Calculated properties

Crystal; Space group; Case; Theory; Remark; Result
Sn3AuPd4Ba2; P-4m2; neutral V_Au center, 40-atom cell; OFR2; -; electronic density of states near the Fermi level (within about 0.4 eV) 0.550 states/eV per atom
Al4Ni2PtCo; I4/mmm; Sn_Al center, 1 in 16; DFT (r2SCAN); -; "electronic density of states near the Fermi level (within about 0.4 eV) 0.348 states/eV per atom; spin polarisation in the vicinity of the Fermi level -9.35 %; net spin magnetic moment per cell 6.145 μ_B; maximum local spin moment 1.327 μ_B"
Cd2Au4Ca; I4/mmm; -; DFT (PBEsol); -; electronic density of states near the Fermi level (within about 0.4 eV) 0.312 states/eV per atom
Mo2CrRuN4; P-3m1; O substituting for N (next to 3 Mo and 3 Ru), 1 in 16; DFT (r2SCAN); -; "electronic density of states near the Fermi level (within about 0.4 eV) 0.515 states/eV per atom; spin polarisation in the vicinity of the Fermi level -10.54 %; net spin magnetic moment per cell 5.684 μ_B; maximum local spin moment 2.273 μ_B"
Hf2TiTaN; P4/mmm; Nb substituting for Hf, 1 in 12; WC; -; electronic density of states near the Fermi level (within about 0.4 eV) 0.752 states/eV per atom
Ca5GaGe2; I4/mcm; Sn substituting for Ga, 1 in 4; DFT (r2SCAN); doubtful: the average over energy may be far from the value at the Fermi level itself, and can even change the other way; electronic density of states near the Fermi level (within about 0.4 eV) 0.538 states/eV per atom
Al6NiIrRu4; P4mm; neutral Ru_Al center (site 2 of 6), 48-atom cell; DFT (r2SCAN); -; "electronic density of states near the Fermi level (within about 0.4 eV) 0.462 states/eV per atom; spin polarisation in the vicinity of the Fermi level -1.86 %; net spin magnetic moment per cell 2.018 μ_B; maximum local spin moment 1.494 μ_B"
D019 WCo3; P63/mmc; Y substituting for W, 1 in 6; DFT (r2SCAN); -; "electronic density of states near the Fermi level (within about 0.4 eV) 0.643 states/eV per atom; spin polarisation in the vicinity of the Fermi level -25.29 %; net spin magnetic moment per cell 8.521 μ_B; maximum local spin moment 0.690 μ_B"
VNb2Hf2C5; R-3m; neutral v_V center, 40-atom cell; mBEEF; -; electronic density of states near the Fermi level (within about 0.4 eV) 0.257 states/eV per atom
cubic AlPt3; -; Ti_Pt center, 16.7% Ti; DFT (r2SCAN); -; electronic density of states near the Fermi level (within about 0.4 eV) 0.715 states/eV per atom
AlMoW2; Ama2; vanadium substitutional on Mo, 1 in 8; r2SCAN+rVV10; -; electronic density of states near the Fermi level (within about 0.4 eV) 0.368 states/eV per atom
NiNbHfGe2; C2/m; -; DFT (PBEsol); -; electronic density of states near the Fermi level (within about 0.4 eV) 0.502 states/eV per atom